Compound  Case  Theory  Remark  Lowest charge at which the defect is stable [e]
monoclinic HfO2  S_{O} defect  HSE06  shallow levels aren't counted  -1